DFT results

the aqueous conversion of [Hg(C2H3O2)2(H2O)2] (distorted seesaw, singlet, ligand bound by 2 carboxyl O) to [Hg(C2H3O2)2(H2O)] (T-shaped, singlet, ligand bound by 2 carboxyl O) (balanced by liquid water; ligand, in any protonation state: acetate) was studied in r2SCAN-D4/SMD//B3LYP-D4 with no outer waters (remark: not checked against measurements), where its ΔG° at 25 °C equals -6.3 kJ mol⁻¹. Within PBE0-D3(BJ)/SMD//B3LYP-D4 with no outer waters, the aqueous conversion of [Sc(SO4)2(H2O)4]⁻ (pentagonal bipyramidal, singlet, ligand bound by 3 sulfuryl O) to [Sc(SO4)2(H2O)3]⁻ (pentagonal bipyramidal, singlet, ligand bound by 4 sulfuryl O) (balanced by liquid water; ligand, in any protonation state: sulfate) (remark: not checked against measurements) is found to have a ΔG° at 25 °C of -6.5 kJ mol⁻¹.